* Ba2AcN2 (P-3m1): PBEsol intrinsic resistivity at 300 K 105.8 μΩ cm
* KNa2BN2 (I4/mmm): r2SCAN electronic contribution to the dielectric constant 3.01, minimum optical phonon frequency at q = 0 90 cm^-1, highest Γ-point phonon frequency including LO–TO splitting 1766 cm^-1, mean polar phonon frequency 120 cm^-1